the gas-phase dissociative electron attachment e⁻ + TaCl(OH) → TaCl⁻ + OH by PBE0-D3(BJ)//ωB97X-D3(BJ) (remark: not checked against measurements; includes a large, rough spin-orbit shift; a ground state's spin is unsure) => minimum energy thermochemically required for the reaction at 0 K 4.48 eV
reaction OsF3(g) + e⁻ → OsF2(g) + F⁻(g) by B2GP-PLYP-D3(BJ)//ωB97X-D3(BJ) (remark: not checked against measurements) => minimum energy thermochemically required for the reaction at 0 K 0.38 eV
gas-phase dissociative ionization e⁻ + HfCl(NMe2)2 → HfCl(NMe2)⁺ + NMe2 + 2 e⁻ by r2SCAN-D4//ωB97X-D3(BJ) (remark: not checked against measurements) => minimum energy thermochemically required for the reaction at 0 K 10.29 eV
electron-induced heterolytic cleavage PH(OH) → P(OH)⁺ + H⁻ in the gas phase by CCSD(T)//ωB97X-D3(BJ) (remark: not checked against measurements) => minimum energy thermochemically required for the reaction at 0 K 10.82 eV
gas-phase dissociative ionization e⁻ + ZrCl3(Me-amd) → ZrCl3 + Me-amd⁺ (rearranged) + 2 e⁻, Me-amd: N,N'-dimethylacetamidinato by PBE0-D3(BJ)//ωB97X-D3(BJ) (remark: not checked against measurements) => minimum energy thermochemically required for the reaction at 0 K 12.83 eV
gas-phase electron-impact dissociative ionization S3 + e⁻ → S⁺ + S2 + 2e⁻, parent molecule: trisulfur by B2GP-PLYP-D3(BJ)//ωB97X-D3(BJ) (remark: not checked against measurements) => minimum energy thermochemically required for the reaction at 0 K 12.76 eV
O-loss channel forming AsBr2⁻ in DEA to gaseous AsOBr2 by B2GP-PLYP-D3(BJ)//ωB97X-D3(BJ) (remark: not checked against measurements; a ground state's spin is unsure) => minimum energy thermochemically required for the reaction at 0 K 1.38 eV
gas-phase dissociative ionization e⁻ + Mo(NtBu)2(NH2)2 → Mo(NtBu)(NH2)2⁺ + NtBu + 2 e⁻ by r2SCAN-D4//ωB97X-D3(BJ) (remark: not checked against measurements) => minimum energy thermochemically required for the reaction at 0 K 10.80 eV